DFT results

DFT (LDA) run on W3MoSe8 [P-6m2] finished: electron band mass = 0.53 m₀
DFT (r2SCAN) run on ZrPbO3 [Pm-3m, no. 221], lattice fixed to that of PbTiO3 finished: electron band mass = 0.26 m₀
DFT (PBEsol) run on ordered K0.5Li0.5TaO3 [R3, no. 146], ε_[0001] = +1%, uniaxial finished: electron band mass = 0.87 m₀
DFT (PBEsol) run on ordered In0.5Ga0.25Al0.25As [Pmm2, no. 25], -2.4% (100) biaxial strain, out-of-plane dimension fixed finished: electron band mass = 0.04 m₀
DFT (r2SCAN) run on ordered Cd0.25Hg0.25Zn0.5S [P3m1, no. 156] finished: electron band mass = 0.15 m₀
GFN1-xTB (tight binding) run on W2SSe3 [C2/m], +3% shear strain between [010] and [100] (remark: doubtful) finished: electron band mass = 0.61 m₀
rev-vdW-DF2 run on ordered Sn0.5Ge0.5Se [Pmc2_1, no. 26] (remark: doubtful: the k-points may have missed a band edge, or a crossing of bands) finished: electron band mass = 0.24 m₀
DFT (r2SCAN) run on Zr2SnBaO6 [Pmm2, no. 25], +0.5% biaxial strain parallel to (001) finished: electron band mass = 0.87 m₀
DFT (r2SCAN) run on ordered Sn0.5Ge1.5SiN4 [Pm, no. 6] finished: electron band mass = 0.31 m₀
DFT (PBEsol) run on Zn5MgSe3Te3 [P3m1, no. 156], strained +2.25% in shear between [11-20] and [0001] finished: electron band mass = 0.12 m₀
DFT (LDA) run on ZrMo2O8, sheet finished: electron band mass = 0.62 m₀
GFN1-xTB (tight binding) run on Mo3S5Te, sheet finished: electron band mass = 0.59 m₀